Computed values

| compound | case | functional | remark | stable charge with the Fermi level at the VBM of amorphous InGaZnO4 [e] | stable charge with the Fermi level at the CBM of amorphous InGaZnO4 [e] |
|---|---|---|---|---|---|
| nitrogen substituting for oxygen near the interface of amorphous SiO$_{2}$ on amorphous InGaZnO$_{4}$, model 2 | 1.5 Å into the amorphous InGaZnO4 from interface 1 | TASK | one site in one model; shallow levels aren't counted | 3 | -1 |
| O vacancy with 2 neighboring O replaced by 2 N, near the a-Al$_{2}$O$_{3}$/a-InGaZnO$_{4}$ interface | 2.0 Å into the amorphous Al2O3 from interface 1 | HSE06 hybrid DFT | one site in one model; shallow levels aren't counted; includes a wider rearrangement of the stack | 4 | 1 |